Calculated properties

vanadium monosulfide (VS) (P6₃/mmc, #194) was studied in DFT-r2SCAN, where its site magnetic moment (max.) equals 2.22 μB, its magnetisation μ0M equals 0.00 T and its FM stabilisation energy against the most favourable competing order equals -354 meV per magnetic atom.
Lu₅ZrMnCo₉Si₂ (P3m1, #156) was studied in DFT-r2SCAN, where its bulk modulus K equals 133 GPa.
Within DFT-r2SCAN, AgCu₃Ni₂Ge₂S₈ (P2, #3) is found to have a bulk modulus K of 79 GPa.
GaV₃Mo₁₆S₃₂ (P4̄3m, #215) was studied in DFT-r2SCAN, where its modulus of elasticity in shear equals 49 GPa and its elastic modulus (E) equals 125 GPa.
Ni2MoO5 (I41/amd) was studied in DFT-r2SCAN, where its modulus of elasticity in shear equals 51 GPa and its elastic modulus (E) equals 135 GPa.
Within DFT-r2SCAN, CuGa2AsSe2 (I-4m2) is found to have a volumetric mass density of 5.45 g cm⁻³, a formation energy with respect to competing phases of 12 meV/atom and a cohesive energy of the solid of 3.44 eV per atom.
manganese dioxide (MnO₂) (Pbcn, #60) was studied in r²SCAN+U+rVV10, where its magnetic moment equals 0.0 μ_B/atom.
Within DFT-r2SCAN, MnGa₂Si₃ (C2/m, #12) is found to have a volumetric mass density of 4.38 g cm⁻³, a formation energy with respect to competing phases of 70 meV/atom, a cohesive energy of the solid of 3.87 eV per atom and an electronic DOS g(EF) of 0.21 per eV per atom.
the (103) RbHg₂Cd₂As₃ surface (Pmmm, #47) was studied in r²SCAN+rVV10 (remark: perhaps lowered by a distortion), where its surface formation energy equals 0.4 J m⁻².
Within r²SCAN+U+rVV10, K2VO(SeO4)2 (Cc) is found to have a cell volume per atom of 15 Å³/atom.
Au₅BO₄ (P1, #1) was studied in DFT-r2SCAN, where its volumetric mass density equals 11.66 g cm⁻³, its formation energy with respect to competing phases equals 77 meV/atom, its cohesive energy of the solid equals 4.09 eV per atom and its electronic DOS g(EF) equals 0.10 per eV per atom.
B₂SeS₂ (P4̄m2, #115) was studied in r²SCAN+rVV10, where its volumetric mass density equals 3.15 g cm⁻³, its formation energy with respect to competing phases equals 229 meV/atom and its cohesive energy of the solid equals 4.45 eV per atom.